Task: estimate the r2SCAN on HSE06 geometries result for the B-H pair (B_Al–Hᵢ) in aluminium nitride (AlN) (charge 0, spin 1/2, about Cs symmetry, nucleus: Al with 4 N at 1.88 to 1.92 Å and 1 B at 2.46 Å, 2.46 Å from the atom with the most spin, mean of 2 alike) (remark: this charge is never the stable one; the isotropic part lacks core polarization).
Answer: isotropic ²⁷Al hyperfine coupling a -10.3 MHz and axial ²⁷Al hyperfine coupling b (A∥ = a + 2b) 4.62 MHz

Task: estimate the DD-PBE0 on HSE06 geometries result for Ge on Al's site next to N on O's site in alpha-Al2O3 (R-3c) (charge +1, spin 1/2, about C1 symmetry, nucleus: Al with 5 O at 1.82 to 2.01 Å and 1 N at 2.10 Å, 2.1 Å from the atom with the most spin) (remark: the isotropic part lacks core polarization).
Answer: isotropic ²⁷Al hyperfine coupling a 0.47 MHz and axial ²⁷Al hyperfine coupling b (A∥ = a + 2b) 3.82 MHz